{"formula": "Mg3VO4", "sg": "Cmmm, No. 65", "xc": "r2SCAN+U", "net moment [μB per atom]": 0.0}
{"formula": "K4Fe2O5", "sg": "P21/c, No. 14", "xc": "r2SCAN+U", "net moment [μB per atom]": 0.0}
{"formula": "CuAl2Cr3S8", "sg": "R3m, No. 160", "xc": "DFT-r2SCAN", "net moment [μB per atom]": 0.0}
{"formula": "Ba2Ti2Fe2As4O", "sg": "I4/mmm, No. 139", "xc": "DFT-r2SCAN", "net moment [μB per atom]": 0.1}
{"formula": "VTe2 (vanadium(IV) telluride)", "sg": "C2/m, No. 12", "xc": "r2SCAN+rVV10", "net moment [μB per atom]": 0.4}
{"formula": "LiMnF4·H2O", "sg": "Pnma, No. 62", "xc": "r2SCAN+U", "net moment [μB per atom]": 0.4}
{"formula": "VSF3", "sg": "P21/c, No. 14", "xc": "r2SCAN+U", "net moment [μB per atom]": 0.0}
{"formula": "Ag3CrF6", "sg": "R-3c, No. 167", "xc": "r2SCAN+U", "net moment [μB per atom]": 0.3}
{"formula": "SrMnSeO6", "sg": "P312, No. 149", "xc": "r2SCAN+U", "net moment [μB per atom]": 0.0}
{"formula": "MgCoCr4O8", "sg": "I-4m2", "xc": "r2SCAN+U", "net moment [μB per atom]": 0.0}
{"formula": "Sr2ScRuO6", "sg": "Fm-3m, No. 225", "xc": "DFT-r2SCAN", "net moment [μB per atom]": 0.0}
{"formula": "Sr3Cu2O5", "sg": "Immm", "xc": "DFT-r2SCAN", "net moment [μB per atom]": 0.0}
{"formula": "KMn(CO3)F", "sg": "P-6c2, No. 188", "xc": "r2SCAN+U", "net moment [μB per atom]": 0.0}
{"formula": "ScWO4", "sg": "Cmmm", "xc": "r2SCAN+U", "net moment [μB per atom]": 0.0}
{"formula": "Mg2Ti7O15", "sg": "P21/m, No. 11", "xc": "r2SCAN+U", "net moment [μB per atom]": 0.1}
{"formula": "Cs2NbF6", "sg": "C2/m, No. 12", "xc": "DFT-r2SCAN", "net moment [μB per atom]": 0.1}
{"formula": "Ba2CoTeO6", "sg": "Fm-3m, No. 225", "xc": "r2SCAN+U", "net moment [μB per atom]": 0.0}
{"formula": "Ba2Ag(PO4)2", "sg": "C2/m, No. 12", "xc": "DFT-r2SCAN", "net moment [μB per atom]": 0.0}
{"formula": "NiIrF6", "sg": "R-3, No. 148", "xc": "r2SCAN+U", "net moment [μB per atom]": 0.4}
{"formula": "Ba2YOsO6", "sg": "Fm-3m", "xc": "DFT-r2SCAN", "net moment [μB per atom]": 0.0}
{"formula": "Y3GeO7", "sg": "C2221, No. 20", "xc": "DFT-r2SCAN", "net moment [μB per atom]": 0.1}
{"formula": "Zn2Fe3RhO8", "sg": "R-3m, No. 166", "xc": "r2SCAN+U", "net moment [μB per atom]": 0.0}
{"formula": "V4SiTe4S4", "sg": "F-43m, No. 216", "xc": "DFT-r2SCAN", "net moment [μB per atom]": 0.0}
{"formula": "CeNbO4 (cerium orthoniobate)", "sg": "C2/c, No. 15", "xc": "r2SCAN+U", "net moment [μB per atom]": 0.2}